Simulation summary

[HSE06 ΔSCF on r2SCAN geometries] amorphous In-Ga-O with In:Ga = 2:1, O atom (neighbours In at 2.08 Å (which has 6 O), In at 2.11 Å (6 O), In at 2.13 Å (5 O); 2.84 Å from the defect) at an O vacancy holding one H (charge -1; as H on metal; the missing O was bonded to 2 In and 1 Ga; nearest metals In at 1.9 Å, In at 2.0 Å, Ga at 2.8 Å, In at 3.4 Å and In at 3.4 Å) (remark: not checked against measurements; a learned potential made the glass; it may ionize in a larger cell; metals trap two of the electrons, and in HSE06 such forms are almost never as stable as charge +1; includes a lasting rearrangement of the glass; without the cell's charged background, about 0.2 eV higher per unit of positive charge): core-level O 1s binding-energy shift (relative to its element's mean in the defect-free film) = -0.70 eV
[r2SCAN with HSE06 band edges] ordered ZnSe0.25S0.75 (space group #215), substitutional rhenium impurity at the zinc site (ReZn), an ordered alloy (remark: spin-orbit coupling matters here, and is left out; less sure for a partly filled d or f shell; a charge may not be stable; an unsure finite-size correction; the host's gap may be too narrow): transition level above valence band (+3/+2) = 0.21 eV, transition level below conduction band (+3/+2) = 2.82 eV
[rev-vdW-DF2] clean (0001) surface of cobalt, band of the bend of CH bonded to two C (mixed with the bend of CH bonded to two C and two Co; the highest in wavenumber of 3 such; one mode per cell) at the reacting site after the step aniline → NHPh* + H* (aniline dissociates at a bond to H), 0.8 nm² cell (remark: not checked against measurements; the product may have lower forms): infrared intensity (per cell, field normal to the surface) = 0.1 km/mol
[PBEsol (partly with r2SCAN force constants) + T-matrix] α-Al2O3 (space group #167), substitutional indium impurity at the aluminum site (InAl), neutral (remark: not checked against measurements): lowest resonant phonon-scattering frequency (sharp or broad, from the scattering phase shifts) = 4.1 THz